Simulation summary

Crystal; Case; Method; Remark; Isotropic part of the ¹¹⁵In hyperfine tensor [MHz]; Smallest-magnitude eigenvalue of the In-115 hyperfine matrix [MHz]; ¹¹⁵In A-tensor principal value (middle by absolute value) [MHz]; Principal hyperfine parameter Aii of ¹¹⁵In (largest in magnitude) [MHz]
amorphous InGaZnO4 of low density (4.75 g/cm³); "In atom (neighbours O at 2.03, 2.12, 2.13 and 2.29 Å; H at 1.88 Å; nearest metal In at 3.10 Å; 1.88 Å from the defect) at an O vacancy holding one H (charge 0; as H on metal; the missing O was bonded to 3 In; nearest metals In at 2.3 Å, In at 2.3 Å, In at 3.0 Å, Zn at 3.2 Å and Ga at 3.2 Å)"; HSE06 on r2SCAN geometries; "not checked against measurements; a learned potential made the glass; this method's Ga and In couplings were 30 to 70% too small in two measured radicals; the isotropic part lacks core polarization; this form is never the stable one in HSE06"; -36.0; -30.1; -38.6; -39.2
amorphous indium gallium zinc oxide with an atomic ratio of In:Ga:Zn = 3:1:1; "In atom (neighbours O at 2.14, 2.17, 2.24, 2.26 and 2.28 Å; H at 1.83 Å; nearest metal Ga at 3.01 Å; 1.83 Å from the defect) at an O vacancy holding one H (charge 0; as H on metal; the missing O was bonded to 3 In; nearest metals In at 2.0 Å, In at 2.1 Å, In at 2.1 Å, Ga at 3.5 Å and In at 3.8 Å)"; LAK on r2SCAN geometries; "not checked against measurements; a learned potential made the glass; it may ionize in a larger cell; the isotropic part lacks core polarization; this form is never the stable one in HSE06"; 146; 134; 137; 167